Simulation summary

Zr3N3TeF (Cmcm)
functional: r²SCAN+rVV10
net moment: 0.00 μB per atom

FeAuC3N3 (P-1)
functional: r²SCAN
net moment: 0.00 μB per atom

Lu3SbF12 (Pm)
functional: r²SCAN
net moment: 0.00 μB per atom

Fe3O4 (Pm)
functional: r²SCAN+U
net moment: 0.00 μB per atom
experiment: Fe3O4 (inverse spinel, Fd-3m): saturation moment per atom = 0.57 μB

RuNiLaBaO6 (Cm)
functional: r²SCAN+U
net moment: 0.00 μB per atom

FeB3O6 (R-3c)
functional: r²SCAN+U
net moment: 0.00 μB per atom

MnO2H (P2_1)
functional: r²SCAN+U
net moment: 1.00 μB per atom

WSr3N3 (P6_3/m)
functional: GGA-PBEsol
net moment: 0.00 μB per atom

Rh2NiSe4 (C2/m)
functional: r²SCAN
net moment: 0.00 μB per atom

InYb2Si2 (P4/mbm)
functional: r²SCAN
net moment: 0.00 μB per atom

CsZnSbAs (P4/nmm)
functional: GGA-PBE
net moment: 0.00 μB per atom

PtEu2AsCl (R3m)
functional: r²SCAN
net moment: 2.82 μB per atom